First-principles data

When a sheet of ZrS2 is calculated with PBEsol, the directionally averaged hole effective mass (harmonic mean) is 0.244 m_e.
We ran GLLB-SC on InGa<sub>5</sub>Al<sub>2</sub>As<sub>8</sub> (space group C2, No. 5) (at 3 GPa) and found that its directionally averaged hole effective mass (harmonic mean) is 0.173 m_e.
When Mg4CdHgS6 (space group P1) (on the lattice of Mg4CdHgSe6) is calculated with HSE06 (remark: doubtful), the directionally averaged hole effective mass (harmonic mean) is 0.617 m_e.
We ran optB86b-vdW on ZrTiGe2O8 (space group I-4) (+1.2% biaxial strain in the (001) plane) and found that its directionally averaged hole effective mass (harmonic mean) is 1.016 m_e.
When CSe<sub>2</sub> (space group Pnma, No. 62) is calculated with r2SCAN+rVV10, the directionally averaged hole effective mass (harmonic mean) is 1.084 m_e.
We ran SG4 on C<sub>18</sub>H<sub>8</sub>N<sub>4</sub>O<sub>2</sub> (space group C2/m, No. 12) (at 1.5 GPa) and found that its directionally averaged hole effective mass (harmonic mean) is 1.741 m_e.
When YZrNO<sub>2</sub> (space group I2<sub>1</sub>2<sub>1</sub>2<sub>1</sub>, No. 24) (at 8 GPa) is calculated with PBEsol, the directionally averaged hole effective mass (harmonic mean) is 1.041 m_e.
When PbZn4Se5 (space group I-4m2) is calculated with optB88-vdW, the directionally averaged hole effective mass (harmonic mean) is 0.784 m_e.
When SnAsO<sub>4</sub>F (space group C2/m, No. 12) is calculated with PBEsol, the directionally averaged hole effective mass (harmonic mean) is 2.671 m_e.
We ran PBEsol on PbTiP2O8 (space group C2/m) (constrained to the CaTiP2O8 lattice) and found that its directionally averaged hole effective mass (harmonic mean) is 0.972 m_e.
When ZrTi<sub>3</sub>O<sub>8</sub> (space group Pm, No. 6) (+1.2% uniaxial strain along [010]) is calculated with SG4, the directionally averaged hole effective mass (harmonic mean) is 1.510 m_e, the E<sub>strain</sub> is 1.413 meV atom⁻¹ and the tension-positive uniaxial stress is 3.353 GPa.
We ran HSE06+D3 on C5H5FAtN (space group P21/m) (remark: doubtful) and found that its directionally averaged hole effective mass (harmonic mean) is 2.067 m_e.
We ran r2SCAN on HfZrTi<sub>2</sub>O<sub>8</sub> (space group Cm, No. 8) (-0.8% biaxial strain in the (001) plane) and found that its directionally averaged hole effective mass (harmonic mean) is 1.769 m_e, its E<sub>strain</sub> is 1.444 meV atom⁻¹ and its direction-averaged in-plane stress σ<sub>ip</sub> (positive for tension) is -2.031 GPa.
When monoclinic Ga<sub>2</sub>S<sub>3</sub> (space group Cc, No. 9) (+3.6% biaxial strain in the (001) plane) is calculated with PBEsol (remark: doubtful: two programs disagree under PBEsol), the directionally averaged hole effective mass (harmonic mean) is 1.199 m_e and the E<sub>strain</sub> is 8.898 meV atom⁻¹.
When C4H4Cl2 (space group P-1) is calculated with TASK (remark: doubtful), the directionally averaged hole effective mass (harmonic mean) is 3.894 m_e.
When C3H5AuIN (space group P21/m) is calculated with rVV10 (remark: doubtful), the directionally averaged hole effective mass (harmonic mean) is 1.732 m_e.
We ran r2SCAN on In5GaAlP7 (space group R3m) and found that its directionally averaged hole effective mass (harmonic mean) is 0.231 m_e.
When SrHOBr (space group P6<sub>3</sub>mc, No. 186) (on the lattice of SrHOCl) is calculated with r2SCAN+D3(BJ), the directionally averaged hole effective mass (harmonic mean) is 1.431 m_e.
We ran PBEsol on MgScNO (space group Pbcm) (remark: doubtful) and found that its directionally averaged hole effective mass (harmonic mean) is 0.482 m_e.
When 1T-PtS<sub>2</sub> (+2.25% shear strain between [11-20] and [0001]) is calculated with optB88-vdW (remark: doubtful), the directionally averaged hole effective mass (harmonic mean) is 0.900 m_e.
We ran HSE06 on orthorhombic WO<sub>3</sub> (space group Pbcn, No. 60) (at 12 GPa) (remark: doubtful: the result may have an error that comes from the set-up or the analysis) and found that its directionally averaged hole effective mass (harmonic mean) is 3.072 m_e.
We ran HSE06 on Li<sub>2</sub>GeTe<sub>3</sub> (space group Cm, No. 8) (Cm order) and found that its directionally averaged hole effective mass (harmonic mean) is 0.255 m_e.
When C<sub>10</sub>H<sub>7</sub>F<sub>2</sub>N<sub>3</sub>O (space group P-1, No. 2) is calculated with r2SCAN+rVV10 (remark: doubtful), the directionally averaged hole effective mass (harmonic mean) is 2.166 m_e.
We ran HSE06+D3 on CF<sub>5</sub>NS<sub>2</sub> (space group P-1, No. 2) (+2% biaxial strain in the (100) plane) (remark: doubtful) and found that its directionally averaged hole effective mass (harmonic mean) is 6.979 m_e.